First-principles data

formula & space group & case & theory & remark & result \\
\hline
the gas-phase dissociative ionization e⁻ + Mg(tBu)Cl → MgCl + tBu⁺ + 2 e⁻ & - & - & PBE0-D3(BJ)//ωB97X-D3(BJ) & not checked against measurements & 0 K thermochemical limit for the reaction 8.58 eV \\
gas-phase reaction VOBr3 → VOBr2 + Br & - & - & a collision-limit estimate on r2SCAN-D4//PBE0-D3(BJ) & not checked against measurements & log₁₀ of the upper-bound high-pressure-limit rate coefficient in s⁻¹ at 200 °C -15.1; log₁₀ of the upper-bound high-pressure-limit rate coefficient in s⁻¹ at 300 °C -9.4; log₁₀ of the upper-bound high-pressure-limit rate coefficient in s⁻¹ at 400 °C -5.5 \\
gaseous InHF2 & - & name: difluorohydridoindium & binary-encounter-Bethe (BEB) theory on Hartree-Fock orbitals with an ωB97M-V threshold & not checked against measurements & electron-impact ionization rate constant (Maxwellian EEDF, T$_e$ = 2 eV) 2.7e-17 m³/s; electron-impact ionization rate constant (Maxwellian EEDF, T$_e$ = 3 eV) 3.7e-16 m³/s; electron-impact ionization rate constant (Maxwellian EEDF, T$_e$ = 5 eV) 3.6e-15 m³/s; electron-impact ionization rate constant (Maxwellian EEDF, T$_e$ = 10 eV) 2.6e-14 m³/s \\
2H-tungsten diselenide & P6$_3$/mmc & complex of O at the Se position and a W monovacancy (O$_\text{Se}$–V$_\text{W}$), 2H polytype, at the measured lattice, charge -2, atom: Se with 2 W at 2.47 to 2.52 Å, 2.5 Å from the defect & HSE06 ΔSCF on r2SCAN geometries & such values missed their lab check, which had only other elements; the ground state's spin is unsure & Se 3d binding energy shift with respect to the pristine bulk -1.88 eV \\